* InSn2I5 (I4/mcm): r²SCAN+rVV10 mass density 5.60 g/cc, formation energy with respect to competing phases 12 meV atom⁻¹, cohesive energy E_c 2.62 eV/atom
* PbIBr (Pnma, No. 62): r²SCAN+rVV10 mass density 6.81 g/cc, cohesive energy E_c 2.91 eV/atom
* alpha-NaVO3 (C2/c): DFT (r2SCAN) mass density 2.93 g/cc, formation energy with respect to competing phases -63 meV atom⁻¹, cohesive energy E_c 5.36 eV/atom; vs experimental value: density = 2.91 g/cm³ (α, monoclinic, single crystal, calculated from measured cell, X-ray density)
* rhombohedral NaAsF6: DFT (r2SCAN) mass density 3.23 g/cc, formation energy with respect to competing phases -184 meV atom⁻¹, cohesive energy E_c 3.74 eV/atom
* GdCo2B6 (Immm, No. 71): DFT (r2SCAN) mass density 7.10 g/cc, cohesive energy E_c 6.07 eV/atom, electronic density of states at the Fermi level N(E_F) 0.283 per eV per atom
* TaWRh2Si2 (P2_1/m, No. 11): DFT (r2SCAN) mass density 12.25 g/cc, formation energy with respect to competing phases 64 meV atom⁻¹, cohesive energy E_c 6.69 eV/atom, electronic density of states at the Fermi level N(E_F) 0.45 per eV per atom
* Sr2Pd2GeP (P-6m2, No. 187): DFT (PBEsol) mass density 6.01 g/cc, electronic density of states at the Fermi level N(E_F) 0.68 per eV per atom
* Nb3Ir (Pm-3n): DFT (r2SCAN) mass density 11.46 g/cc, formation energy with respect to competing phases -115 meV atom⁻¹, cohesive energy E_c 7.09 eV/atom, electronic density of states at the Fermi level N(E_F) 0.54 per eV per atom; vs experimental value: density = 11.52 g/cm³
* AgCuSe (P4/nmm, No. 129): DFT (r2SCAN) mass density 7.90 g/cc, formation energy with respect to competing phases 52 meV atom⁻¹, cohesive energy E_c 3.20 eV/atom, electronic density of states at the Fermi level N(E_F) 0.07 per eV per atom; vs experimental value: density = 7.91 g/cm³ (tetragonal)
* Rb3Mg3H2F7 (Pmmm): r²SCAN+rVV10 mass density 3.87 g/cc, cohesive energy E_c 4.12 eV/atom
* RbSc4Se5 (R3m, No. 160): r²SCAN+rVV10 mass density 4.81 g/cc, formation energy with respect to competing phases 20 meV atom⁻¹, cohesive energy E_c 4.97 eV/atom, electronic density of states at the Fermi level N(E_F) 0.52 per eV per atom
* NaAl5Ge (Amm2, No. 38): r²SCAN+rVV10 mass density 2.91 g/cc, formation energy with respect to competing phases 113 meV atom⁻¹, cohesive energy E_c 3.41 eV/atom, electronic density of states at the Fermi level N(E_F) 0.29 per eV per atom
* K2PdF4 (C2/m, No. 12): DFT (r2SCAN) mass density 3.60 g/cc, formation energy with respect to competing phases -30 meV atom⁻¹, cohesive energy E_c 3.72 eV/atom
* La2InGe2 (P4/mbm, No. 127): DFT (r2SCAN) mass density 6.73 g/cc, formation energy with respect to competing phases -42 meV atom⁻¹, cohesive energy E_c 4.47 eV/atom, electronic density of states at the Fermi level N(E_F) 0.47 per eV per atom
* TlOCl (Pmmn, No. 59): vdW-DF3-opt2 mass density 6.66 g/cc
* ZrCuSiAs-type CaFeAsH: DFT (r2SCAN) mass density 4.50 g/cc, formation energy with respect to competing phases -16 meV atom⁻¹, cohesive energy E_c 3.69 eV/atom
* Mg2Zn2Mo5N9 (P-6m2, No. 187): DFT (r2SCAN) mass density 7.42 g/cc, cohesive energy E_c 5.01 eV/atom, electronic density of states at the Fermi level N(E_F) 0.136 per eV per atom
* Li9Cu5Si5 (R3m, No. 160): DFT (r2SCAN) mass density 3.74 g/cc, formation energy with respect to competing phases -9 meV atom⁻¹, cohesive energy E_c 3.28 eV/atom, electronic density of states at the Fermi level N(E_F) 0.22 per eV per atom
* RbGeIO6 (P312, No. 149): DFT (r2SCAN) mass density 4.48 g/cc, formation energy with respect to competing phases 19 meV atom⁻¹, cohesive energy E_c 3.70 eV/atom
* Ti2TaRe (F-43m, No. 216): DFT (r2SCAN) mass density 11.70 g/cc, cohesive energy E_c 6.48 eV/atom, electronic density of states at the Fermi level N(E_F) 0.60 per eV per atom
* Li2NiFeO4 (P2/m): r²SCAN+U mass density 4.55 g/cc, formation energy with respect to competing phases 37 meV atom⁻¹, electronic density of states at the Fermi level N(E_F) 0.25 per eV per atom
* Sr3Pt2Bi2I (P63/mmc): r²SCAN+rVV10 mass density 7.98 g/cc, formation energy with respect to competing phases 32 meV atom⁻¹, cohesive energy E_c 4.18 eV/atom, electronic density of states at the Fermi level N(E_F) 0.39 per eV per atom
* InTeCl (Pmmn, No. 59): optB86b-vdW mass density 5.07 g/cc, electronic density of states at the Fermi level N(E_F) 0.238 per eV per atom
* CsAgF6 (R-3, No. 148): r²SCAN+rVV10 mass density 4.45 g/cc, formation energy with respect to competing phases -39 meV atom⁻¹, cohesive energy E_c 2.72 eV/atom